Simulation summary

bare Ru(0001) slab, reaction CoCp2 → C10H9Co* + H* (by C-H scission; CoCp2 = bis(cyclopentadienyl)cobalt) at a full inhibitor layer of butanethiol (bound by BuSH → C4H9S* + ½ H2; 5.7 per nm²), less one molecule per cell,, 1.57 nm² cell, gas at 10 Pa
functional: transition-state theory on optB88-vdW//r2SCAN+rVV10
remark: not checked against measurements; the inhibitors move aside, over an unknown barrier; with estimated vibrations
E_a(from adsorbed state, 250 °C) in the Arrhenius rate law: 0.87 eV
log10 k_fwd (k_fwd in s⁻¹, adsorbed reactant) at 250 °C: 3.4
common logarithm of the rate coefficient for the reverse process (per second) at 250 °C: 6.7
log10 of the reaction probability at 250 °C: -7.8